DFT results

r²SCAN+rVV10 run on amorphous In83W17 oxide (remark: a learned potential made the glass) finished: harmonic lattice specific heat CV at 500 K = 0.401 J/(g K), harmonic lattice specific heat CV at 600 K = 0.413 J/(g K)
r²SCAN+rVV10 run on a-Ge–Te–Se (47 at.% Ge, 23 at.% Te and 30 at.% Se) (remark: a learned potential made the glass) finished: harmonic lattice specific heat CV at 100 K = 0.212 J/(g K), harmonic lattice specific heat CV at 150 K = 0.246 J/(g K), harmonic lattice specific heat CV at 200 K = 0.262 J/(g K), harmonic lattice specific heat CV at 250 K = 0.270 J/(g K), harmonic lattice specific heat CV at 300 K = 0.275 J/(g K), harmonic lattice specific heat CV at 400 K = 0.280 J/(g K)
r²SCAN+rVV10 run on amorphous TiO2 (remark: a learned potential made the glass) finished: harmonic lattice specific heat CV at 500 K = 0.822 J/(g K), harmonic lattice specific heat CV at 600 K = 0.853 J/(g K)
r²SCAN+rVV10 run on a-Ge–Sb–Te–Se (24 at.% Ge, 15 at.% Sb, 21 at.% Te and 40 at.% Se) (remark: a learned potential made the glass) finished: harmonic lattice specific heat CV at 100 K = 0.196 J/(g K), harmonic lattice specific heat CV at 150 K = 0.228 J/(g K), harmonic lattice specific heat CV at 200 K = 0.242 J/(g K), harmonic lattice specific heat CV at 250 K = 0.250 J/(g K), harmonic lattice specific heat CV at 300 K = 0.254 J/(g K), harmonic lattice specific heat CV at 400 K = 0.259 J/(g K)
r²SCAN+rVV10 run on a-SnGaZnOx (Sn:Ga:Zn = 51:39:10) (remark: a learned potential made the glass) finished: harmonic lattice specific heat CV at 500 K = 0.493 J/(g K), harmonic lattice specific heat CV at 600 K = 0.510 J/(g K)
r²SCAN+rVV10 run on amorphous Bi63Nb25Al12 oxide (remark: a learned potential made the glass) finished: harmonic lattice specific heat CV at 100 K = 0.147 J/(g K), harmonic lattice specific heat CV at 150 K = 0.201 J/(g K), harmonic lattice specific heat CV at 200 K = 0.241 J/(g K), harmonic lattice specific heat CV at 250 K = 0.270 J/(g K), harmonic lattice specific heat CV at 300 K = 0.292 J/(g K), harmonic lattice specific heat CV at 400 K = 0.319 J/(g K)
r²SCAN+rVV10 run on amorphous La33Ta29Ti20Ge18 oxide (remark: a learned potential made the glass) finished: harmonic lattice specific heat CV at 100 K = 0.164 J/(g K), harmonic lattice specific heat CV at 150 K = 0.238 J/(g K), harmonic lattice specific heat CV at 200 K = 0.294 J/(g K), harmonic lattice specific heat CV at 250 K = 0.336 J/(g K), harmonic lattice specific heat CV at 300 K = 0.368 J/(g K), harmonic lattice specific heat CV at 400 K = 0.409 J/(g K)
r2SCAN meta-GGA run on amorphous Ti39Zr32W29 (remark: a learned potential made the glass; some cells are partly ordered) finished: harmonic lattice specific heat CV at 100 K = 0.166 J/(g K), harmonic lattice specific heat CV at 150 K = 0.203 J/(g K), harmonic lattice specific heat CV at 200 K = 0.220 J/(g K), harmonic lattice specific heat CV at 250 K = 0.229 J/(g K), harmonic lattice specific heat CV at 300 K = 0.234 J/(g K), harmonic lattice specific heat CV at 400 K = 0.239 J/(g K)